amorphous In-Ga-Zn oxide (In:Ga:Zn = 1:1:4), O atom (bonded to 1 In and 3 Zn; 3.35 Å from the defect) at interstitial H (charge -1; as a hydroxyl; nearest metals Zn at 2.2 Å, Zn at 2.7 Å, In at 2.7 Å, Zn at 2.7 Å and Zn at 2.8 Å) / LAK on r2SCAN geometries (remark: such values missed their lab check; a learned potential made the glass; it may ionize in a larger cell; metals trap two of the electrons, and in HSE06 such forms are almost never as stable as charge +1) / oxygen-17 quadrupolar coupling C_Q -1.89 MHz
amorphous oxide with a metal composition of In:Ga:Zn = 2:1:2, O atom (bonded to 2 Ga and 1 Zn; 3.90 Å from the defect) at an O vacancy holding one H (charge +1; as H on metal; the missing O was bonded to 2 In and 2 Zn; nearest metals In at 2.1 Å, In at 2.3 Å, Zn at 2.5 Å, Zn at 3.1 Å and In at 3.7 Å) / HSE06 on r2SCAN geometries (remark: such values missed their lab check; a learned potential made the glass) / oxygen-17 quadrupolar coupling C_Q -4.91 MHz
underdense amorphous InGaZnO4 of density 5.53 g/cm³, O atom (bonded to 2 In and 1 Ga; 2.39 Å from the defect) at an O vacancy (charge +2; the missing O was bonded to 1 In, 1 Ga and 1 Zn; nearest metals Ga at 2.0 Å, Zn at 2.1 Å, In at 2.3 Å, Ga at 2.6 Å and Ga at 3.3 Å) / HSE06 on r2SCAN geometries (remark: such values missed their lab check; a learned potential made the glass; includes a lasting rearrangement of the glass) / oxygen-17 quadrupolar coupling C_Q 5.96 MHz
amorphous oxide of In and Ga in the atomic ratio 2:1, O atom (bonded to 3 In and 1 Ga; 2.35 Å from the defect) at an O vacancy (charge +2; the missing O was bonded to 3 In and 1 Ga; nearest metals In at 2.1 Å, Ga at 2.1 Å, In at 2.4 Å, In at 2.7 Å and Ga at 3.1 Å) / HSE06 on r2SCAN geometries (remark: such values missed their lab check; a learned potential made the glass) / oxygen-17 quadrupolar coupling C_Q -3.42 MHz